First-principles data

compound & space group & system & method & result \\
\hline
ZrTiSe2Te2 & P3m1 & - & rVV10 & E_form -0.96 eV/atom \\
InAlAc₂Te₄ & Pm & - & GGA-PBEsol & bulk modulus B_0 48 GPa \\
B₃AlNSb₃ & R3m & - & GGA-PBEsol & average DOS within approximately ±0.2 eV of the Fermi level 0.305 states/eV per atom \\
Mg5ZnO6 & P4/mmm & +1% biaxial strain in the (001) plane & PET-MAD-S 1.6 (machine-learned potential) & lattice thermal conductivity at room temperature, averaged over x, y and z 17.21 W m⁻¹ K⁻¹; in-plane (⊥ c) lattice thermal conductivity at room temperature 19.17 W m⁻¹ K⁻¹; lattice contribution to the c-axis thermal conductivity at room temperature 13.30 W m⁻¹ K⁻¹; directionally averaged lattice thermal conductivity at room temperature without isotope scattering 18.00 W m⁻¹ K⁻¹ \\